DFT results

At the DFT (r2SCAN) level, ruthenium-99 Mössbauer spectra of tetragonal BaRuIn2Ga (P4/mmm, tetragonal) shows a Ru isomer shift relative to Ru metal of -0.40 mm/s and a ruthenium nuclear quadrupole coupling e²Qq of -0.03 mm/s.